Computed values

Task: estimate the DFT-r2SCAN result for an O atom (bonded to 2 In and 2 Zn; 3.31 Å from the defect) at interstitial H (charge -1; as a hydroxyl; nearest metals In at 2.5 Å, Zn at 2.5 Å, Zn at 2.6 Å, Zn at 2.6 Å and Zn at 2.7 Å) in amorphous InZnO_x (In/Zn = 1/3) (remark: such values missed their lab check; a learned potential made the glass; it may ionize in a larger cell; metals trap two of the electrons, and in HSE06 such forms are almost never as stable as charge +1; includes a lasting rearrangement of the glass).
Answer: ¹⁷O quadrupole coupling C_Q (eQV_zz/h) 2.74 MHz and asymmetry ηQ of the quadrupole coupling tensor 0.08

Task: estimate the DFT-r2SCAN result for Cl(S)–C(S) in 2H-molybdenum disulfide [#194] (2H polytype, at the measured lattice, charge 0, C3v symmetry, local vibrational mode: the 2nd highest of 2).
Answer: Δω_harm (¹²C→¹³C at defect C) -20.8 cm-1